Calculated properties

DFT (LDA) predicts that ordered LiSi₁.₅Ge₀.₅As₃ [P1] (remark: doubtful: it includes the strain energy of another functional's geometry) has an enthalpy of mixing ΔH_mix from the Imm2 end members LiGe₂As₃ and LiSi₂As₃ of -0.067 meV/atom.